When hexagonal Sr3PtGa3Ge2 (space group No. 189) is calculated with MACE-MPA-0 (machine-learned potential), the elastic constant C44 is 36.96 GPa, the Poisson's ratio from the Hill-averaged bulk and shear moduli is 0.303, the speed of sound (longitudinal, polycrystalline) is 3.504 km s⁻¹, the transverse wave speed cT in a polycrystalline solid is 1.862 km s⁻¹ and the Debye temperature from elastic wave velocities is 215.7 K.

When rhombohedral GeSi8C (space group No. 160) is calculated with PET-MAD-S 1.6 (machine-learned potential), the elastic constant C44 is 56.57 GPa, the Poisson's ratio from the Hill-averaged bulk and shear moduli is 0.246, the empirical Vickers hardness estimate is 8.929 GPa, the speed of sound (longitudinal, polycrystalline) is 7.921 km s⁻¹, the transverse wave speed cT in a polycrystalline solid is 4.597 km s⁻¹ and the Debye temperature from elastic wave velocities is 575.7 K.

When rhombohedral Rh3Cu3S8 (space group No. 166) is calculated with PET-MAD-S 1.6 (machine-learned potential), the elastic constant C44 is 34.73 GPa and the Poisson's ratio from the Hill-averaged bulk and shear moduli is 0.340.

When hexagonal PdAu3Cu2In3 (space group No. 189) is calculated with PET-MAD-S 1.6 (machine-learned potential), the elastic constant C44 is 14.52 GPa, the Poisson's ratio from the Hill-averaged bulk and shear moduli is 0.407, the speed of sound (longitudinal, polycrystalline) is 3.089 km s⁻¹, the transverse wave speed cT in a polycrystalline solid is 1.225 km s⁻¹ and the Debye temperature from elastic wave velocities is 159.7 K.

We ran MACE-MPA-0+D3(BJ) (machine-learned potential) on rhombohedral SrZnO2 (space group No. 166) and found that its elastic constant C44 is 0.56 GPa and its Poisson's ratio from the Hill-averaged bulk and shear moduli is 0.425.

We ran PET-OMat-S (machine-learned potential) on tetragonal Sc5RuPd4 (space group No. 123) and found that its elastic constant C44 is 45.67 GPa, its Poisson's ratio from the Hill-averaged bulk and shear moduli is 0.339, its speed of sound (longitudinal, polycrystalline) is 4.910 km s⁻¹, its transverse wave speed cT in a polycrystalline solid is 2.423 km s⁻¹ and its Debye temperature from elastic wave velocities is 309.7 K.

We ran PET-OMat-S (machine-learned potential) on rhombohedral Sc2SbTe (space group No. 160) and found that its elastic constant C44 is 41.46 GPa, its Poisson's ratio from the Hill-averaged bulk and shear moduli is 0.277, its speed of sound (longitudinal, polycrystalline) is 4.387 km s⁻¹, its transverse wave speed cT in a polycrystalline solid is 2.435 km s⁻¹ and its Debye temperature from elastic wave velocities is 272.8 K.

We ran MACE-MPA-0 (machine-learned potential) on La2InGe2 (space group P4/mbm) and found that its elastic constant C44 is 47.47 GPa, its Poisson's ratio from the Hill-averaged bulk and shear moduli is 0.279, its speed of sound (longitudinal, polycrystalline) is 3.914 km s⁻¹, its transverse wave speed cT in a polycrystalline solid is 2.168 km s⁻¹ and its Debye temperature from elastic wave velocities is 241.5 K.